First-principles data

Al2Pt3PdLa2 in P3m1; r²SCAN; imaginary dielectric function ε_2 (interband only) at 3 eV 12; imaginary dielectric function ε_2 (interband only) at 5 eV 6.3
Ti2WZn in P4/mmm; r²SCAN; imaginary dielectric function ε_2 (interband only) at 3 eV 20; imaginary dielectric function ε_2 (interband only) at 5 eV 9.4